At the rev-vdW-DF2 level, RhW<sub>4</sub> (I4/mmm) shows a density of states N(E) averaged over approximately E<sub>F</sub> ± 0.2 eV of 1.290 states/eV per atom. At the r2SCAN meta-GGA level, InLu<sub>3</sub>N (Pm-3m) (fixed Sc<sub>3</sub>InN cell) shows a density of states N(E) averaged over approximately E<sub>F</sub> ± 0.2 eV of 0.310 states/eV per atom, a direction-averaged ω<sub>p</sub> of 3.741 eV and a product of resistivity and electron mean free path, averaged over directions of 19.42 10⁻¹⁶ Ω m². According to vdW-DF2, PtSi<sub>2</sub> (Fm-3m) (fixed NiSi<sub>2</sub> cell) has a density of states N(E) averaged over approximately E<sub>F</sub> ± 0.2 eV of 0.260 states/eV per atom, a ⟨v<sub>F</sub>⟩ of 6.675 10⁵ m/s, a direction-averaged ω<sub>p</sub> of 5.195 eV and a product of resistivity and electron mean free path, averaged over directions of 15.68 10⁻¹⁶ Ω m². According to DFT (PBEsol), NbTa<sub>2</sub>AsN<sub>2</sub> (Amm2) has a density of states N(E) averaged over approximately E<sub>F</sub> ± 0.2 eV of 0.091 states/eV per atom, a G<sub>Hill</sub> of 172.5 GPa, an E<sub>Hill</sub> of 427.6 GPa, a ν<sub>VRH</sub> of 0.239, a longitudinal wave speed c<sub>L</sub> in a polycrystal of 6.430 km s⁻¹ and a transverse sound velocity v<sub>t</sub> of the polycrystalline aggregate of 3.764 km s⁻¹. At the r²SCAN+D3(BJ) level, Si<sub>2</sub>CGe (Fmm2) (-2.4% uniaxial deformation along [001]) shows a density of states N(E) averaged over approximately E<sub>F</sub> ± 0.2 eV of 0.029 states/eV per atom. According to OFR2, Heusler AlRu<sub>2</sub>Ti has a density of states N(E) averaged over approximately E<sub>F</sub> ± 0.2 eV of 0.909 states/eV per atom and a ⟨v<sub>F</sub>⟩ of 3.380 10⁵ m/s. According to r²SCAN+D3(BJ), AuTi<sub>4</sub>C<sub>2</sub>S (P-6m2) has a density of states N(E) averaged over approximately E<sub>F</sub> ± 0.2 eV of 0.590 states/eV per atom. According to HSE06 hybrid DFT, Nb3Co2Cu (P-3m1) (+1% uniaxial strain along [11-20]) has a density of states N(E) averaged over approximately E<sub>F</sub> ± 0.2 eV of 0.597 states/eV per atom, a strain energy of 1.044 meV atom⁻¹ and a uniaxial stress (tension positive) of 2.385 GPa. At the r2SCAN meta-GGA level, NiAs-type SnIr ((11-20) plane strained biaxially by +1.5%, remaining dimensions unchanged) shows a density of states N(E) averaged over approximately E<sub>F</sub> ± 0.2 eV of 0.371 states/eV per atom, a ⟨v<sub>F</sub>⟩ of 8.227 10⁵ m/s, a strain energy of 10.39 meV atom⁻¹ and a ⟨σ<sub>∥</sub>⟩ (tension positive) of 5.477 GPa. At the N12-SX level, TiZr<sub>2</sub>Zn (P4/mmm) shows a density of states N(E) averaged over approximately E<sub>F</sub> ± 0.2 eV of 0.773 states/eV per atom and a ⟨v<sub>F</sub>⟩ of 4.231 10⁵ m/s. According to DFT (PBEsol), ZrGa2 (P6/mmm) has a density of states N(E) averaged over approximately E<sub>F</sub> ± 0.2 eV of 0.185 states/eV per atom. According to vdW-DF-cx, WVCN (P3m1) (+0.8% uniaxial deformation along [11-20]) has a density of states N(E) averaged over approximately E<sub>F</sub> ± 0.2 eV of 0.224 states/eV per atom, a ⟨v<sub>F</sub>⟩ of 2.692 10⁵ m/s, a strain energy of 1.056 meV atom⁻¹ and a uniaxial stress (tension positive) of 4.592 GPa.